Computed values

crystal & space group & case & method & result \\
\hline
tetragonal LaSc3N4 & P4/mmm, No. 123 & - & GGA-PBEsol & lowest optical phonon frequency at Γ (imaginary shown as negative) -487.9 1/cm \\
tetragonal HfNi2Si2 & I4/mmm, No. 139 & at the lattice parameters of TiNi2Si2 & PET-OMat-S (machine-learned potential) & lowest optical phonon frequency at Γ (imaginary shown as negative) 149.5 1/cm \\
rock-salt ScS & Fm-3m, No. 225 & uniaxially strained by +3.6% along [110], zero transverse strain & PET-OMat-S (machine-learned potential) & lowest optical phonon frequency at Γ (imaginary shown as negative) 270.4 1/cm \\
tetragonal YLuPBiO8 & I-4m2, No. 119 & - & GGA-PBEsol & lowest optical phonon frequency at Γ (imaginary shown as negative) 29.36 1/cm \\
monoclinic Sr2CaPt3Si6 & C2/m, No. 12 & - & GGA-PBEsol & lowest optical phonon frequency at Γ (imaginary shown as negative) 53.41 1/cm \\
ScTiNi4Al2 & P4/mmm & - & DFT-LDA & lowest optical phonon frequency at Γ (imaginary shown as negative) 116.3 1/cm \\
Rb2H2Se & C2/c & - & SevenNet-l3i5+D3(BJ) (machine-learned potential) & lowest optical phonon frequency at Γ (imaginary shown as negative) -192.3 1/cm \\
orthorhombic SiC & Imm2, No. 44 & P = 8 GPa & GGA-PBEsol & lowest optical phonon frequency at Γ (imaginary shown as negative) 299.2 1/cm \\
white tin (Sn) & - & uniaxial strain ε = +0.5% along [100] & HSE06 hybrid DFT & lowest optical phonon frequency at Γ (imaginary shown as negative) 46.82 1/cm \\
monoclinic GaAl2B2N5 & Cm, No. 8 & - & r2SCAN meta-GGA & lowest optical phonon frequency at Γ (imaginary shown as negative) 182.3 1/cm \\
tetragonal TaW4 & I4/mmm, No. 139 & - & EAM (force field) & lowest optical phonon frequency at Γ (imaginary shown as negative) 103.5 1/cm \\
orthorhombic ScNbO4 & Pnc2, No. 30 & - & GGA-PBEsol & lowest optical phonon frequency at Γ (imaginary shown as negative) 148.0 1/cm; relative permittivity ε_r (electronic contribution, averaged over directions) 5.518; directionally averaged lattice thermal conductivity κ_L at room temperature 6.903 W/(m K); directionally averaged lattice thermal conductivity at room temperature without isotope scattering 6.905 W/(m K); n_∞ (orientational average) 2.349 \\
hexagonal CSi3 & P-6m2, No. 187 & (0001) in-plane biaxial strain of +1.5% & GFN1-xTB (tight binding) & lowest optical phonon frequency at Γ (imaginary shown as negative) 86.48 1/cm \\
monoclinic Sr2Ca2Cd2P2BiSb & Cm, No. 8 & at the lattice parameters of Sr2Ca2Mg2P2BiSb & GGA-PBEsol & lowest optical phonon frequency at Γ (imaginary shown as negative) 40.21 1/cm \\
orthorhombic Sr2Ni2Si5Ge & Amm2, No. 38 & - & MACE-MPA-0 (machine-learned potential) & lowest optical phonon frequency at Γ (imaginary shown as negative) 101.4 1/cm \\
In3BAs4 & Pmm2 & - & r2SCAN meta-GGA & lowest optical phonon frequency at Γ (imaginary shown as negative) 45.99 1/cm \\